First-principles data

formula & case & theory & remark & energy of the transition state less that on the clean surface, both relative to the gas [eV] \\
\hline
the reaction H2O2* → 2 OH* on Rh(111) precovered with 1.9 (Cp) per nm² & 1.57 nm² cell & rev-vdW-DF2 & this method missed its lab check on clean surfaces' barriers; the clean surface's value is doubtful; the clean surface's cell may differ in width & -0.10 \\
the reaction CH3OH* + F* → CH3O* + HF* on Mo(321) precovered with 10.8 F per nm² & 1.11 nm² cell & r2SCAN+rVV10//rev-vdW-DF2 & the same calculation in rev-vdW-DF2 missed its lab check on clean surfaces' barriers; it binds differently on the clean surface & 1.14 \\
surface reaction Ru(acac)3(ads) → Ru(acac)2(ads) + acac(ads) on Ru(0001) at an initial Al coverage of 13.2 nm⁻² & 1.59 nm² cell, acac: acetylacetonate & rev-vdW-DF2 & this method missed its lab check on clean surfaces' barriers; the surface itself rearranges; the search may have missed a lower arrangement of the layer; DFT didn't follow the whole path; the clean surface's value is doubtful & 0.66 \\
SiH$_3$CH$_3$* → CH$_3$* + SiH$_3$* on C54-TiSi$_2$(111) (Si-terminated) with 1.7 C$_6$H$_6$/nm² preadsorbed & cell cross-section 1.82 nm^2 & optB88-vdW//rev-vdW-DF2 & the same calculation in rev-vdW-DF2 missed its lab check on clean surfaces' barriers; it binds differently on the clean surface; the clean surface's cell may differ in width & -0.09 \\
hydrogen loss from adsorbed N$_2$H$_4$ (N$_2$H$_4$* → NH$_2$NH* + H*) on the Ir(211) slab carrying 1.6 preadsorbed C5H4Me groups per nm² & cell cross-section 1.82 nm^2 & optB88-vdW//rev-vdW-DF2 & the same calculation in rev-vdW-DF2 missed its lab check on clean surfaces' barriers; the clean surface's cell may differ in width & 0.32 \\
SiH$_3$Cl* dissociation to SiH$_2$Cl* and H* on the Ni/Si-terminated NiSi(111) surface at a preadsorbed PF$_3$ coverage of 2.6 nm⁻² & cell cross-section 1.16 nm^2 & rev-vdW-DF2 & this method missed its lab check on clean surfaces' barriers; the clean surface's value is doubtful & 0.32 \\
step MoF$_5$* + H* → MoF$_4$* + HF* on Si-terminated Mo$_3$Si(110) at a pre-existing H coverage of 14.8 per nm² & cell cross-section 1.35 nm^2 & r2SCAN+rVV10//rev-vdW-DF2 & the same calculation in rev-vdW-DF2 missed its lab check on clean surfaces' barriers; the layer rearranges into a higher form than its reference, and a lower one may exist; only an estimate, as no saddle converged & 0.65 \\